First-principles data

4H-silicon carbide, C-site Ni, 1×10²⁰ cm⁻³ neutral defects on carbon k sites in 4H by PBEsol (partly with r2SCAN force constants) + T-matrix and Boltzmann transport (remark: the same calculation in r2SCAN missed its lab check; from a small supercell, whose images affect the defect strongly) -> lattice thermal conductivity at 300 K (perpendicular to c) 115 W/(m K), lattice thermal conductivity at 300 K (along c) 107 W/(m K)